AlAuS$_2$ (space group R$\bar{3}$m, #166)
functional: MACE-MPA-0 (machine-learned potential)
lowest Γ-point phonon frequency excluding acoustic modes (imaginary reported as negative): 85.61 cm^-1

scheelite-type LuVO4 (space group I41/a)
functional: DFT (PBEsol)
second-order elastic constant C$_{33}$: 232.0 GPa
second-order elastic constant C$_{44}$: 59.09 GPa
Poisson's ratio from the Hill-averaged bulk and shear moduli: 0.330
isotropic aggregate V$_P$: 5.855 km s⁻¹
v$_t$ (polycrystal): 2.947 km s⁻¹
Θ$_D$ (elastic): 439.3 K

Si$_2$CN$_4$ (space group Aea2, #41), uniaxially strained by +1.2% along [100]
functional: HISS
calculated electronic band gap: 6.49 eV

ordered In$_{0.5}$Al$_{0.5}$As$_{0.25}$Sb$_{0.75}$ (space group Pmm2, #25)
functional: PET-OMAD-S (machine-learned potential)
G$_H$: 23.74 GPa
Young's modulus (Voigt–Reuss–Hill average): 61.24 GPa
Poisson's ratio from the Hill-averaged bulk and shear moduli: 0.290
calculated Vickers hardness (empirical relation): 3.585 GPa
isotropic aggregate V$_P$: 4.004 km s⁻¹
v$_t$ (polycrystal): 2.179 km s⁻¹

CuIrBa$_2$ (space group R3m, #160), pressure: 0.5 GPa
functional: r2SCAN+D3(BJ)
volume: 33.4 A^3/atom

KNa2As (space group Fm-3m)
functional: DFT (LDA)
bulk modulus K: 26 GPa

Al8P5Sb3 (space group Pm), +0.75% biaxial strain in the (010) plane
functional: MS-B86bl
calculated lowest direct bandgap: 0.789 eV

SnRu$_3$CaGe (space group P$\bar{6}$m2, #187)
functional: mBEEF
remark: doubtful: it includes the strain energy of another functional's geometry
E$_f$: -0.16 eV/atom

Al$_2$GaAs$_3$ (space group C222, #21)
functional: DFT (PBEsol)
isotropic aggregate V$_P$: 5.442 km s⁻¹
v$_t$ (polycrystal): 3.096 km s⁻¹
Θ$_D$ (elastic): 361.4 K

Cu$_2$Te$_2$S (space group C2/m, #12), biaxially strained by -3% in the (001) plane
functional: optB86b-vdW
electronic DOS in a window of about ±0.2 eV centered on the Fermi energy: 0.516 states/eV per atom

Mo$_6$TaTi (space group Amm2, #38)
functional: r2SCAN+SOC
volume: 15.8 A^3/atom

AgAuSn (space group F-43m)
functional: DFT (r2SCAN)
lattice parameter a: 6.448 Å
ρ: 10.49 g/cm^3
average nearest-neighbor distance: 2.792 Å
shortest distance between gold and a neighbouring atom: 2.792 Å

D022 TaPd3 (space group I4/mmm), +3% biaxial strain in the (001) plane
functional: EAM (force field)
remark: without LO-TO splitting
highest phonon wavenumber at q = 0 (without LO–TO splitting): 193 cm^-1

cubic YbCsCl$_3$
functional: SG4
lowest Γ-point phonon frequency excluding acoustic modes (imaginary reported as negative): 43.56 cm^-1
direction-averaged optical dielectric constant: 2.867
directionally averaged long-wavelength refractive index: 1.693
optical birefringence (extraordinary minus ordinary): 0.000

CuCo$_2$Hf (space group P4/mmm, #123)
functional: DFT (LDA)
second-order elastic constant C$_{12}$: 161.1 GPa
second-order elastic constant C$_{13}$: 175.1 GPa
second-order elastic constant C$_{33}$: 298.3 GPa
second-order elastic constant C$_{44}$: 126.3 GPa
maximum site-projected spin moment: 0.309 Bohr magnetons
Poisson's ratio from the Hill-averaged bulk and shear moduli: 0.302

Al$_2$Ga$_2$N$_3$Sb (space group C2, #5)
functional: hybrid DFT (HSE06)
lowest Γ-point phonon frequency excluding acoustic modes (imaginary reported as negative): 121.5 cm^-1

Zn$_2$AgBa (space group Fm$\bar{3}$m, #225)
functional: DFT (LDA)
electronic DOS in a window of about ±0.2 eV centered on the Fermi energy: 0.838 states/eV per atom
⟨v$_F$⟩: 4.334 10⁵ m/s

B$_2$AsSb (space group P$\bar{4}$m2, #115), -2.25% strain along [001], no Poisson relaxation
functional: DD-r2SCANH
calculated electronic band gap: 1.18 eV

AuLa$_2$Ge (space group Amm2, #38)
functional: rMS-RPBEl
electronic DOS in a window of about ±0.2 eV centered on the Fermi energy: 0.779 states/eV per atom
⟨v$_F$⟩: 2.617 10⁵ m/s

NbHfScO$_6$ (space group P$\bar{3}$1c, #163)
functional: SevenNet-0 (machine-learned potential)
remark: without LO-TO splitting
highest phonon wavenumber at q = 0 (without LO–TO splitting): 675 cm^-1

TlAgGeSe$_4$ (space group I$\bar{4}$, #82)
functional: hybrid DFT (HSE06)
calculated electronic band gap: 1.14 eV

Sn$_2$V$_5$Hf (space group P$\bar{4}$m2, #115)
functional: DFT (r2SCAN)
electronic DOS in a window of about ±0.2 eV centered on the Fermi energy: 1.165 states/eV per atom

AlZn$_3$Mg$_2$ (space group R$\bar{3}$m, #166), biaxially strained by +0.8% in the (0001) plane
functional: hybrid DFT (HSE06)
lowest Γ-point phonon frequency excluding acoustic modes (imaginary reported as negative): 69.25 cm^-1

MgCaSe$_2$ (space group P$\bar{4}$m2, #115)
functional: DFT (r2SCAN)
highest Γ-point phonon frequency of the simulation cell: 281.6 cm^-1
mixing enthalpy with respect to F$\bar{4}$3m MgSe and F$\bar{4}$3m CaSe: 34.93 meV per atom